Q: What does PBEsol give for the strontium magnesium zinc germanide SrMgZn2Ge2 in P-3m1 (remark: without LO-TO splitting)?
A: The top zone-centre optical mode is 224 cm-1.

Task: estimate the rVV10 result for Tl3TeI in C2/m.
Answer: bulk modulus B 21 GPa

Q: What does r²SCAN give for Cd6Si2N in Fm-3m (on the lattice of Mg6Si2N)?
A: The density of states within about 0.2 eV of the Fermi energy is 0.253 states/eV per atom.

Task: estimate the MACE-MPA-0 (machine-learned potential) result for Hf3C in Immm.
Answer: formation enthalpy -0.5 eV per atom

Task: estimate the HSE06 result for Mg2SeTe in P4/mmm.
Answer: calculated smallest valence-to-conduction band gap at the same k-point 1.653 eV

Q: What does HSE06 give for the magnesium zinc lead arsenide MgZnPb2As4 in I-4 (+1.2% uniaxial strain along [100])?
A: The cell volume per atom is 28 A^3/atom.

Q: What does HSE06 give for the niobium tungsten silicide Nb2WSi6 in C222 (on the lattice of V2WSi6)?
A: The density of states within about 0.2 eV of the Fermi energy is 0.218 states/eV per atom.

Q: What does PET-MAD-S 1.6 (machine-learned potential) give for Si2Ge3 in R-3m?
A: The cell volume per atom is 22 A^3/atom.

Task: estimate the LDA result for MgAgPtZn in F-43m.
Answer: density of states within about 0.2 eV of the Fermi energy 0.304 states/eV per atom and avg. Fermi velocity v_F 10.81 10⁵ m/s

Q: What does r²SCAN+SOC give for Zr4FeNi intermetallic in P4/mmm?
A: The total magnetic moment per atom is 0.2 μB/atom.

Q: What does PET-OMat-S (machine-learned potential) give for the calcium cobalt oxide CaCo2O6 in P-31m (+1.5% uniaxial strain along [11-20])?
A: The cell volume per atom is 12 A^3/atom.

Task: estimate the rVV10 result for TeSe2 in C2.
Answer: frequency of the lowest Γ-point optical mode (negative values denote imaginary frequencies) 99.77 cm-1

Q: What does rVV10 give for Hg2Ga2S3Se in Cm?
A: The cell volume per atom is 25 A^3/atom.

Task: estimate the TPSSh result for Ga2SiTe in I-42d (-2% uniaxial strain along [001]).
Answer: calculated E_gap 1.3 eV

Task: estimate the PBEsol result for the barium strontium tin sulfide BaSrSn2S4 in P2/m (on the lattice of BaSrSn2Se4).
Answer: frequency of the lowest Γ-point optical mode (negative values denote imaginary frequencies) -75.16 cm-1

Q: What does HSE06 give for MnMo2Al3 intermetallic in Cmmm (remark: not the ground state)?
A: The calculated E_gap is 0.0 eV.

Task: estimate the BEEF-vdW result for HRhS2 in Pmn2_1 (-2% biaxial strain in the (010) plane).
Answer: frequency of the lowest Γ-point optical mode (negative values denote imaginary frequencies) 84.08 cm-1

Q: What does MACE-MPA-0 (machine-learned potential) give for Ti4Cr4CN3 in I4mm?
A: The isotropic aggregate V_S is 4.914 km/s and the Debye temperature from elastic constants is 739.8 K.

Task: estimate the HSE06 result for Ca2AuGa in Fm-3m.
Answer: bulk modulus B 44 GPa

Task: estimate the rMS-RPBEl result for BaNa2Y intermetallic in P4/mmm.
Answer: density of states within about 0.2 eV of the Fermi energy 1.488 states/eV per atom

Task: estimate the SevenNet-l3i5 (machine-learned potential) result for Ti4Mn intermetallic in I4/m (on the lattice of Ti4Mo) (remark: without LO-TO splitting).
Answer: top zone-centre optical mode 230 cm-1

Task: estimate the LDA result for the iridium rhodium copper silicide IrRhCuSi in F-43m.
Answer: formation enthalpy -0.5 eV per atom

Q: What does PBEsol give for Zr2Al intermetallic in I4/mmm?
A: The density of states within about 0.2 eV of the Fermi energy is 0.844 states/eV per atom, the avg. Fermi velocity v_F is 3.740 10⁵ m/s, the direction-averaged Drude plasma frequency is 4.667 eV, the ħω_p,ab is 5.019 eV, the bare c-axis plasma frequency ω_p,c is 3.868 eV and the ρ × λ (directional average) is 10.69 10⁻¹⁶ Ω m².

Q: What does PBEsol give for LuAgSSe in R-3m (+3% biaxial strain in the (11-20) plane, other dimensions held) (remark: doubtful)?
A: The static dielectric constant ε_0 is 34.

Q: What does r²SCAN give for Ti3Mg2 intermetallic in R-3m (-2.4% biaxial strain in the (0001) plane, other dimensions held)?
A: The density of states within about 0.2 eV of the Fermi energy is 0.973 states/eV per atom, the spin polarisation in the vicinity of the Fermi level is -4.47 %, the maximum local spin moment is 1.002 Bohr magnetons, the energy relative to the unstrained structure is 13.14 meV/atom and the average in-plane stress (tensile positive) is -4.955 GPa.

Task: estimate the PBEsol result for the hafnium thorium chloride HfThCl8 in I-4m2 (+1% biaxial strain in the (110) plane).
Answer: cell volume per atom 25 A^3/atom

Task: estimate the MN15-L result for the barium chromium oxide Ba2CrO4 in I4/mmm (on the lattice of Ba2MoO4).
Answer: density of states within about 0.2 eV of the Fermi energy 0.579 states/eV per atom, spin polarisation in the vicinity of the Fermi level 100 % and maximum local spin moment 2.429 Bohr magnetons

Q: What does LDA give for the calcium gold copper phosphide Ca2AuCuP2 in P-6m2 (+0.5% biaxial strain in the (10-10) plane)?
A: The density of states within about 0.2 eV of the Fermi energy is 0.218 states/eV per atom.

Q: What does r²SCAN give for RbSbCl3F in P1?
A: The frequency of the lowest Γ-point optical mode (negative values denote imaginary frequencies) is 40.47 cm-1, the mean clamped-ion dielectric constant is 2.707 and the static refractive index n(0) averaged over directions is 1.645.

Q: What does PBEsol give for SrPd2GeP in I4mm?
A: The ρ_0λ within the basal plane is 16.30 10⁻¹⁶ Ω m², the c-axis resistivity scaling figure of merit (ρ_0λ) is 10.28 10⁻¹⁶ Ω m², the Poisson's ratio (Hill) is 0.306, the longitudinal wave speed c_L in a polycrystal is 4.709 km/s, the isotropic aggregate V_S is 2.487 km/s and the Debye temperature from elastic constants is 314.6 K.

Q: What does PET-MAD-S 1.6 (machine-learned potential) give for GeSi5C5Sn in P3m1 (at 10 GPa) (remark: without LO-TO splitting)?
A: The top zone-centre optical mode is 958 cm-1.

Q: What does PET-OMat-S (machine-learned potential) give for Na2Li4AcScP4 in C2/m?
A: The isotropic aggregate V_S is 3.179 km/s and the Debye temperature from elastic constants is 393.7 K.